| compound | symmetry | case | functional | remark | result |
|---|---|---|---|---|---|
| InGaZnO$_4$ (indium gallium zinc oxide) | No. 10 | tin on the indium site paired with tungsten on the indium site, ordered alloy structure | HSE06 | Sn_In–W_In(+4) may not be converged; shallow levels aren't counted | highest stable charge state 4 e |
| baddeleyite-type HfO$_2$ | - | silicon on the hafnium site paired with tungsten on the hafnium site | HSE06 | shallow levels aren't counted | highest stable charge state 3 e; minimum stable defect charge q -4 e |